compound, symmetry, system, theory, remark, result
TiV2, P63/mmc, "(10-10) surface, 13.0 Å film", GGA-PBEsol, -, "near-Fermi-level density of states (DOS, window half-width ≈ 0.2 eV) 1.646 states/eV per atom"
PdZn3, "Pm-3m, #221", "(111) slab, film 6.6 angstroms in thickness", HSE06 hybrid DFT, doubtful, "near-Fermi-level density of states (DOS, window half-width ≈ 0.2 eV) 0.268 states/eV per atom"
Ag8Al, "I4/mmm, #139", -, SG4, -, "near-Fermi-level density of states (DOS, window half-width ≈ 0.2 eV) 0.282 states/eV per atom"
TaNbNi, "Fddd, #70", "(010) slab, film 8.4 angstroms in thickness", r2SCAN meta-GGA, -, "near-Fermi-level density of states (DOS, window half-width ≈ 0.2 eV) 1.011 states/eV per atom"
V3Ru2Fe2, "R-3m, #166", -, r2SCAN+rVV10, doubtful, "near-Fermi-level density of states (DOS, window half-width ≈ 0.2 eV) 0.938 states/eV per atom; spin polarization near the Fermi level 2.39 %; maximum site-projected spin moment 2.655 μB"
Nb6Mo5Al, "Immm, #71", "(001) slab, film 6.8 angstroms in thickness", r2SCAN meta-GGA, -, "near-Fermi-level density of states (DOS, window half-width ≈ 0.2 eV) 1.056 states/eV per atom"
Y3AuZn2, P-3m1, "(10-10) surface, 13.0 Å film", HSE06 hybrid DFT, -, "near-Fermi-level density of states (DOS, window half-width ≈ 0.2 eV) 0.722 states/eV per atom"
Ba2ZnIn, -, "(110) film, ca. 14 Å thick, outermost barium exchanged for yttrium", GGA-PBEsol, doubtful, "near-Fermi-level density of states (DOS, window half-width ≈ 0.2 eV) 0.649 states/eV per atom"